DFT results

Task: estimate the r²SCAN result for AlCo$_{5}$IrMo (No. 38).
Answer: ΔE$_{f}$ 0.01 eV atom⁻¹

Q: What does PET-OMat-S (machine-learned potential) give for TlGaFe$_{6}$ (No. 123)?
A: The ΔE$_{f}$ is 0.14 eV atom⁻¹.